Computed values

Formula; Method; Remark; Result
single H trapped at an O vacancy in amorphous In–Ga–O with an In:Ga cation ratio of 3:1; HSE06 (relaxed in HSE06); "a learned potential made the glass; not checked against measurements"; "reaction energy per H for filling the vacancy with H from H2(g), standard deviation over sites (q = 0 empty, q = +1 filled, E_F at CBM) 0.23 eV; reaction energy per H for filling the vacancy with H from H2(g), standard deviation over sites (q = +2 empty, q = +1 filled, E_F at CBM) 0.48 eV"
V_O filled by two H in amorphous In-Ga-Zn-O, In:Ga:Zn = 2:1:3; HISS; "a learned potential made the glass; not checked against measurements"; "reaction energy per H for filling the vacancy with H from H2(g), standard deviation over sites (q = 0 empty, q = 0 filled, E_F at CBM) 0.35 eV; reaction energy per H for filling the vacancy with H from H2(g), standard deviation over sites (q = +2 empty, q = 0 filled, E_F at CBM) 0.24 eV"